Formula, Symmetry, Theory, B0 [GPa]
Be2Ge2PSb3, C2, DFT-PBEsol, 64
tetragonal ordered Cs0.5Rb0.5NaSe0.25S0.75, I4mm, MACE-MPA-0 (machine-learned potential), 22